Computed values

monoclinic barium bismuth arsenide (Ba2Bi5As) (Cm) was studied in DFT (r2SCAN), where its mean As–neighbor distance (2 nearest neighbors) equals 2.774 Å and its mean Bi–neighbor distance (2 nearest neighbors) equals 2.968 Å.
Within hybrid DFT (HSE06), Rb2AsSnH (P21/m) is found to have a mean As–neighbor distance (2 nearest neighbors) of 2.705 Å.
Within DFT (r2SCAN), triclinic Mg4As7P (P1) is found to have a mean As–neighbor distance (2 nearest neighbors) of 2.409 Å.
Within hybrid DFT (HSE06), monoclinic Hg2Ba4AsP3 (Cm) is found to have a mean As–neighbor distance (2 nearest neighbors) of 2.963 Å and a mean P–neighbor distance (2 nearest neighbors) of 2.740 Å.